Computed values

According to r²SCAN, As-site Se in the core of the 30° As-core Shockley partial in GaAs in F-43m (Burgers vector 1/6⟨112⟩, line along ⟨110⟩, glide plane (111), core structure: glide set, with its core atoms paired along the line, one defect per 16.0 Å of line) has a distance from Se to its nearest atom (in the bulk, charge +1) of 2.56 Å and a Löwdin charge of Se (in the bulk, charge +1) of 0.00 e.